Simulation summary

r2SCAN meta-GGA gives NbRhCoCu (F-43m) an elastic constant C44 of 114.0 GPa and a Poisson's ratio (Hill average) of 0.401.
PET-OMat-S (machine-learned potential) gives tetragonal Sc5P4S (I4/mmm, no. 139) an elastic constant C44 of 45.92 GPa, a Poisson's ratio (Hill average) of 0.234, a longitudinal speed of sound in a polycrystal of 7.164 km/s, a transverse speed of sound in a polycrystal of 4.220 km/s and an elastic Debye temperature of 525.5 K.